r2SCAN run on Ta2O3 (R-3, no. 148) finished: occupied O p-band center = -6.88 eV
r2SCAN run on TiNb3O6 (R-3, no. 148) finished: occupied O p-band center = -5.23 eV
r2SCAN run on LiRe4O12 (I4/mmm) finished: occupied O p-band center = -5.24 eV
r2SCAN run on NaTa3O6 (Immm, no. 71) finished: occupied O p-band center = -6.21 eV
r2SCAN run on cubic perovskite SrTaO3 finished: occupied O p-band center = -6.90 eV